Calculated properties

LaMgIrGe₂ (No. 119) was studied in r2SCAN, where its G equals 60.0 GPa, its Young's modulus of elasticity equals 152 GPa, its lateral contraction ratio ν equals 0.26, its density equals 8.45 g/cm3, its hydrostatic bulk modulus equals 107 GPa and its A^U equals 0.13.
Within r2SCAN, YNbCo₂Sb₂ (No. 31) is found to have a G of 73.3 GPa, a Young's modulus of elasticity of 184 GPa, a lateral contraction ratio ν of 0.25, a density of 7.89 g/cm3, a hydrostatic bulk modulus of 123 GPa and an A^U of 0.33.
Within r2SCAN, FeAl5 (Pmma) is found to have a G of 50.9 GPa, a Young's modulus of elasticity of 128 GPa, a lateral contraction ratio ν of 0.26, a density of 3.51 g/cm3, a hydrostatic bulk modulus of 77.5 GPa and an A^U of 2.7.
Ag₃(SO₄)F (No. 215) was studied in r2SCAN, where its G equals 7.3 GPa, its Young's modulus of elasticity equals 21.3 GPa, its lateral contraction ratio ν equals 0.45, its density equals 5.85 g/cm3, its hydrostatic bulk modulus equals 73.9 GPa and its A^U equals 0.35.
Within r2SCAN, TiNiZnAl (F-43m) is found to have a G of 61.5 GPa, a Young's modulus of elasticity of 162 GPa, a lateral contraction ratio ν of 0.32, a density of 6.14 g/cm3, a hydrostatic bulk modulus of 150 GPa and an A^U of 2.2.
Experiment gives IrS2 (Pnma) a density of 8.43 g/cm³ (300 K). Within r2SCAN, IrS₂ (No. 62) is found to have a G of 82.0 GPa, a Young's modulus of elasticity of 205 GPa, a lateral contraction ratio ν of 0.25, a density of 8.43 g/cm3, a hydrostatic bulk modulus of 137 GPa and an A^U of 0.22.
Sc₆CuSb₂ (No. 189) was studied in r2SCAN, where its G equals 43.7 GPa, its Young's modulus of elasticity equals 110 GPa, its lateral contraction ratio ν equals 0.26, its density equals 4.76 g/cm3, its hydrostatic bulk modulus equals 74.4 GPa and its A^U equals 0.39.
Pd₁₅P₂ (No. 148) was studied in r2SCAN, where its G equals 28.8 GPa, its Young's modulus of elasticity equals 81.5 GPa, its lateral contraction ratio ν equals 0.42, its density equals 10.8 g/cm3, its hydrostatic bulk modulus equals 162 GPa and its A^U equals 3.5.
Within r2SCAN, Ba₃Al₁₀TiO₂₀ (No. 12) is found to have a G of 71.2 GPa, a Young's modulus of elasticity of 181 GPa, a lateral contraction ratio ν of 0.27, a density of 4.14 g/cm3, a hydrostatic bulk modulus of 133 GPa and an A^U of 0.22.
NiSbAs (No. 31) was studied in r2SCAN, where its G equals 54.0 GPa, its Young's modulus of elasticity equals 139 GPa, its lateral contraction ratio ν equals 0.29, its density equals 7.60 g/cm3, its hydrostatic bulk modulus equals 108 GPa and its A^U equals 1.1.
ScNi2Zn (Fm-3m) was studied in r2SCAN, where its G equals 32.3 GPa, its Young's modulus of elasticity equals 90.0 GPa, its lateral contraction ratio ν equals 0.39, its density equals 7.08 g/cm3, its hydrostatic bulk modulus equals 138 GPa and its A^U equals 8.4.
Within r2SCAN, BaCa₂Si₆ (No. 71) is found to have a G of 32.4 GPa, a Young's modulus of elasticity of 81.7 GPa, a lateral contraction ratio ν of 0.26, a density of 3.04 g/cm3, a hydrostatic bulk modulus of 54.4 GPa and an A^U of 0.81.